We ran DFT (r2SCAN) on Ge impurity at the Σ9 (221)[11̄0] symmetric tilt grain boundary in face-centered cubic Rh (most stable solute configuration, Γ = 1/0.87 atoms/nm²) and found that its shortest Ge–Rh interatomic distance involving the solute is 2.45 Å, its atoms-in-molecules (AIM) charge of the Ge solute atom is 0.44 e and its Voronoi polyhedral volume of the Ge solute atom is 13.6 Å^3.